Calculated properties

monoclinic Zn2TiGeN4 in Pc by HSE06, on the structure from r²SCAN => ion-clamped dielectric constant from the HSE06 hybrid functional 5.86
LiGa2Al3O8 in P4332, temperature: 300 by r2SCAN => c-axis lattice thermal conductivity at 300 K from the Boltzmann transport equation with r2SCAN 29.03 W/(m·K)
stannite Cu2CdSiTe4 by Boltzmann equation in r²SCAN+rVV10 => Wigner coherence term as a fraction of the total lattice thermal conductivity at 300 K (r2SCAN, Boltzmann transport) 1.94 %, max/min LTC anisotropy at 300 K (DFT-r2SCAN + BTE) 1.28, κ_lat along the lowest-conductivity axis (T = 300 K, BTE, r²SCAN) 4.25 W/(m·K), mean fractional phonon linewidth at T = 300 K from r²SCAN Boltzmann transport calculations 1.57 %, average κ_lat (r2SCAN+vdW, 300 K) 5 W/(m·K)
monoclinic Cd2Si3Se7S in Cm by ensemble Monte Carlo (on r²SCAN's valleys corrected by HSE06) => electron velocity roll-off from the peak field Ep to 2E_p 26 %, electron peak velocity v_peak 1.02 10⁷ cm/s, field E at which electron vd reaches 90% of v_max 88 kV/cm, Monte Carlo electron mobility along the field 140 cm²/Vs, electric field at peak electron drift velocity 120 kV/cm, mean electron energy ⟨E⟩ (F = 100 kV/cm) 0.122 eV
orthorhombic Na3Cu9Hf4Ti2O18 in C2221, NM calculation by HSE06 => D_calc 6.15 g/cm^3
triclinic Sr8Be2GeSi5B4O28 in P1 by r2SCAN => shear elastic modulus 62 GPa, elastic modulus (E) 157 GPa
orthorhombic PF3(101) in Pnma by r²SCAN+rVV10 => surface energy σ 0.09 J/m^2
rhombohedral In8Pb2Sn in R-3m by r2SCAN => D_calc 7.98 g/cm^3, cohesive energy Ec 2.52 eV atom⁻¹, total density of states (TDOS) at EF 0.466 per eV per atom
shandite-type Co3InSnS2 by phonons at Γ and the response to a field (r²SCAN) => static dielectric constant εs (AMSET input) 51.9, polar phonon effective energy ħω_eff 20 meV
Sn2GeRuS4 in Cc by r2SCAN => D_calc 5.10 g/cm^3, energy relative to the most stable decomposition products 145 meV atom⁻¹, cohesive energy Ec 3.93 eV atom⁻¹
hexagonal InTe in P63/mmc by r²SCAN+rVV10 => magnetic moment 0.00 μ_B/atom
CaNd3Sc4Te8 in P-3m1, (20-21) surface by r2SCAN => surface energy σ 0.77 J/m^2
orthorhombic Ru3O8 in Pmma by r2SCAN => D_calc 5.47 g/cm^3, energy relative to the most stable decomposition products 112 meV atom⁻¹, cohesive energy Ec 4.66 eV atom⁻¹, total density of states (TDOS) at EF 0.37 per eV per atom
orthorhombic CdZnSbAs in Pca21 by r²SCAN's bands fitted to HSE06's (with spin-orbit coupling) => energy gap Eg of the band structure used, at the HSE06+SOC level 0.44 eV
orthorhombic ZnBe3Te4(014) in I212121 by r2SCAN => surface energy σ 0.39 J/m^2
Zn6Se7 in C2/c by r²SCAN+rVV10 => bulk modulus 62 GPa